15R-silicon carbide, -1% biaxial strain in the (0001) plane; r2SCAN meta-GGA; calculated band gap 2.28 eV; vs measured: unstrained SiC (15R, R3m): band gap = 2.9 eV (indirect)
trigonal Zn2SSe (P3m1); DFT-LDA; energy of formation -0.80 eV/atom
Ti2VCN2 (P-3m1); BLYP (remark: doubtful); density of states within about 0.2 eV of the Fermi level 0.504 states/eV per atom
orthorhombic Ba2ScCoO5 (Imma); r2SCAN meta-GGA; net moment 0.00 μB/atom
hexagonal KSn2BiF2 (P-6m2), at 2 GPa; DFT (PBE); density of states within about 0.2 eV of the Fermi level 0.361 states/eV per atom
orthorhombic Hf2CSi (Pmmn), at 3 GPa; LDA (VWN); calculated band gap 0.00 eV
hexagonal Na2ZnMnO4 (P-6m2); PW91; energy of formation -1.39 eV/atom
Nb5N6 (P63/mcm); AM05; density of states within about 0.4 eV of the Fermi level 0.319 states/eV per atom
Mo2SSe3, sheet, +1.5% biaxial strain in its plane; HSE06@PBE (remark: doubtful); ionization energy 5.47 eV
trigonal Cd3MgZn2O6 (P31m), -1% uniaxial strain along [11-20]; r2SCAN meta-GGA; lowest optical phonon at the zone centre (negative if imaginary) 70.05 cm⁻¹
trigonal ZnPbPAs (P3m1); DFT (PBEsol); elastic constant C44 14.50 GPa
BaSrHf2O6 (Fm-3m), on the lattice of BaSrTi2O6; HSE03; calculated band gap 5.18 eV